According to TASK, interstitial H at the interfaces of SiO2 with both polar surfaces of 4H-SiC (2.4 Å into the 4H-SiC from interface 2, the C face, (000-1), of 4H-SiC against SiO2, bonded to 1 C + 1 Si at charge +1, bonded to 1 C at charge -1) (remark: one site in one model; one charge is only metastable; the same calculation in HSE06 missed its lab check) has a transition level above valence band of 4H-SiC (+1/0) of -0.26 eV. At the hybrid DFT (HSE06) level, an O vacancy near the interface of Al2O3 on 4H-SiC(0001) (0.5 Å into the amorphous Al2O3 from interface 2, the C face, (000-1), of 4H-SiC against Al2O3, at a site bonded to 1 Al + 1 C) (remark: one site in one model; not converged with the cell's size; this method missed its lab check) shows a transition level above valence band of 4H-SiC (0/-2) of 1.56 eV, a transition level below conduction band of 4H-SiC (0/-2) of 1.57 eV, a transition level above valence band of amorphous Al2O3 (0/-2) of 3.96 eV and a transition level below conduction band of amorphous Al2O3 (0/-2) of 1.48 eV.